At the RPBE//rev-vdW-DF2 level, the decomposition of surface-bound SiH(CH3)3 to surface-bound Si(CH3)3 and H on Ru(0001) with 5.9 coadsorbed CH3 per nm² (slab cell with a surface area of 1.02 nm²) (remark: the clean surface's value is doubtful) shows a ΔΔE_TS (covered − clean, each vs. gas phase) of 0.81 eV.